{"formula": "amorphous 4:1:1 indium-gallium-zinc oxide", "case": "O atom (bonded to 4 In; 3.31 Å from the defect) at an O vacancy (charge +2; the missing O was bonded to 2 In and 1 Ga; nearest metals Ga at 2.2 Å, In at 2.3 Å, In at 2.4 Å, Zn at 3.0 Å and In at 3.0 Å)", "xc": "LAK on r²SCAN geometries", "remark": "such values missed their lab check; a learned potential made the glass; includes a lasting rearrangement of the glass", "¹⁷O QCC (C_Q) [MHz]": -2.05}
{"formula": "GaN", "sg": "P63mc", "case": "ordered alloy with B on 1 of 8 Ga sites, wurtzite structure, neutral Ga7BN8 cell of symmetry P3m1, in tension along [0001], other stresses relaxed", "xc": "DFT-PBEsol", "tensile Cauchy stress σ at a strain of 1% [GPa]": 3.75, "tensile Cauchy stress σ at a strain of 2.5% [GPa]": 9.28, "tensile Cauchy stress σ at a strain of 5% [GPa]": 17.9, "tensile Cauchy stress σ at a strain of 6.2% [GPa]": 21.7, "tensile Cauchy stress σ at a strain of 7.5% [GPa]": 25.1, "tensile Cauchy stress σ at a strain of 8.8% [GPa]": 27.7}
{"formula": "non-crystalline In-Zn oxide of metal composition In:Zn = 5:1", "case": "O atom (bonded to 3 In at 2.06 to 2.15 Å), quenched sample no. 7, free of defects", "xc": "r²SCAN with semicore states", "remark": "such values missed their lab check; a learned potential made the glass", "¹⁷O QCC (C_Q) [MHz]": 5.25}
{"formula": "gaseous Hf(vinyl)(NMe2)3", "case": "name: tris(dimethylamido)(vinyl)hafnium", "xc": "binary-encounter-Bethe (BEB) theory on G0W0 levels//ωB97X-D3(BJ)", "remark": "not checked against measurements", "ionization rate constant Kiz for Maxwellian electrons at Te = 2 eV [m³/s]": 1.6e-15, "ionization rate constant Kiz for Maxwellian electrons at Te = 3 eV [m³/s]": 1e-14, "ionization rate constant Kiz for Maxwellian electrons at Te = 5 eV [m³/s]": 5.8e-14, "ionization rate constant Kiz for Maxwellian electrons at Te = 10 eV [m³/s]": 2.8e-13}